Computed values

Compound & Space group & Case & Functional & Result \\
\hline
Ba5Sn3 & I4/mcm & neutral Sn vacancy, site 8h at 0.39 0.89 0, Sn-rich & r²SCAN & defect formation energy (no ionic relaxation) 2.42 eV \\
CaPdBN & P4/nmm & V$_{N}^{×}$ defect, N-rich conditions & r²SCAN & defect formation energy (no ionic relaxation) 4.37 eV; ΔM$_{tot}$ 0.0 μ_B \\
Hf$_3$NbO & Pm$\bar{3}$m & V$_{Hf}^{×}$ defect, Hf-rich conditions & r²SCAN & defect formation energy (no ionic relaxation) 2.52 eV; ΔM$_{tot}$ 0.0 μ_B \\
β-Ta & P42/mnm & neutral Ta vacancy, site 8i at 0.07 0.74 0, Ta-rich & r²SCAN & defect formation energy (no ionic relaxation) 3.85 eV; ΔM$_{tot}$ 0.0 μ_B \\